DFT results

Compound  Case  Functional  Remark  Interaction energy (0.25 Å apart) [eV]  Interaction energy (0.3 Å apart) [eV]  Interaction energy (0.35 Å apart) [eV]  Interaction energy (0.4 Å apart) [eV]  Interaction energy (0.45 Å apart) [eV]  Interaction energy (0.5 Å apart) [eV]
isolated neutral Na–Tl atom pair  lowest electronic state found, relative to the separate atoms  scalar-relativistic ωB97M-V  not checked against measurements  8502.8  5463.9  3691.2  2589.2  1860.3  1358.2